- SrPt2ZnIn (space group I-4m2), neutral Pt-on-In antisite, 25-atom cell, from the pure elements: HSE (remark: doubtful: it includes the strain energy of another functional's geometry) formation energy 0.6 eV
- trigonal Pt4Cu2Al9 (space group P3m1), neutral vacancy on the platinum sublattice (VPt) (site 1 of 4), 45-site supercell, all Δμ = 0 relative to the elemental phases: HSE (remark: doubtful: it includes the strain energy of another functional's geometry) formation energy 3.6 eV